Simulation summary

CaGe2O5 (P-1) was studied in GW (G0W0@r2SCAN), where its calculated direct gap E$_{g}$^dir equals 5.51 eV, its quasiparticle residue at the top of the valence band equals 0.78, its Z factor at the conduction band edge equals 0.84, its calculated E$_{gap}$ with SO coupling equals 5.47 eV and its calculated spin-orbit-corrected direct band-gap energy equals 5.51 eV.
Within r2SCAN+rVV10, Rb$_{6}$BrCl$_{5}$ (#12) is found to have an average volume per atom of 35.9 Å^3/atom.
Within r2SCAN+rVV10, ZrMnCsS$_{3}$ (#63) is found to have a plasma frequency of 2.10 eV, a root-mean-square Fermi velocity of 4.39 ×10⁵ m/s, a resistivity–mean free path product (ρλ) of 51.3 ×10⁻¹⁶ Ω m², a ħω_p,min of 0.14 eV, an ω$_{p}$,max of 3.06 eV and a figure of merit ρλ along the optimal transport axis of 25.9 ×10⁻¹⁶ Ω m².
HgSeCl (#2) was studied in r2SCAN+rVV10, where its in-plane m$_{e}$* equals 0.23 m₀, its density-of-states mass of conduction electrons equals 0.43 m₀, its effective DOS N$_{c}$ (T = 300 K) equals 7.2e+18 cm^-3, its energy separation to the next conduction band equals 1.05 eV, its hole mass equals 0.46 m₀ and its m$_{h}$* (∥ layers) equals 0.34 m₀.
MoB$_{2}$ (#194) was studied in r²SCAN, where its C11 equals 601 GPa, its C12 equals 129 GPa, its C13 equals 166 GPa, its C33 equals 697 GPa and its C44 equals 232 GPa.
FeNb2S4 (P-3m1) was studied in HSE06, where its calculated energy band gap equals 0.00 eV.
Within r²SCAN, Bi2AcYO6 (R3, #146) is found to have an energy above hull (E$_{hull}$) of 109 meV/atom, a cohesive energy E$_{c}$ of 5.39 eV atom⁻¹, a theoretical density of 8.14 g/cm³ and a spin-orbit-corrected formation energy per atom of -2.373 eV atom⁻¹.
Within r2SCAN+rVV10, Tl4NpS4 (C2/m) is found to have an energy above hull (E$_{hull}$) of 0.0 meV/atom, a cohesive energy E$_{c}$ of 3.92 eV atom⁻¹, a theoretical density of 7.89 g/cm³ and a spin-orbit-corrected formation energy per atom of -0.899 eV atom⁻¹.